* ZrAu3 (Pmmn), element: Au: r²SCAN, with a core hole mean Au 4f7/2 core-level binding energy from core-hole calculations 84.61 eV, span of 4f7/2 XPS binding energies over all gold sites 0.00 eV
* RhRuTi2 (Fm-3m): r²SCAN energy relative to the most stable decomposition products 31 meV per atom, DOS at the Fermi level 0.83 per eV per atom
* WMg3O6 (R3): HSE06 theoretical minimum direct energy gap 5.02 eV
* InNbS2 (P-6m2): r²SCAN r.m.s. velocity on the Fermi surface 4.59 10⁵ m/s
* RhAuS2 (C2/m): r²SCAN crystal density 8.21 g cm⁻³, energy relative to the most stable decomposition products 84 meV per atom, atomization energy per atom 4.11 eV/atom
* elpasolite LaNaCs2Cl6: r²SCAN+rVV10 crystal density 3.30 g cm⁻³, energy relative to the most stable decomposition products 17 meV per atom, atomization energy per atom 3.99 eV/atom; vs experiment: LaNaCs2Cl6 (elpasolite, Fm-3m): density = 3.26 g/cm³ (single crystal, Ce-doped)
* RbTaO3 (Pm-3m): r²SCAN crystal density 7.96 g cm⁻³, energy relative to the most stable decomposition products 24 meV per atom, atomization energy per atom 6.28 eV/atom
* ZnAlAsTe (R3m): at 0 K, r²SCAN largest linear electro-optic coefficient at constant strain 2.60 pm/V, highest clamped EO figure of merit n³r 65.2 pm/V, clamped n³r/ε in the optimal direction (ε parallel to the applied field) 5.92 pm/V